Simulation summary

[r²SCAN+rVV10] ordered SrCaMg0.5Cd0.5P2 [Cm] (remark: doubtful: it includes the strain energy of another functional's geometry): ΔHf = -1.2 eV/atom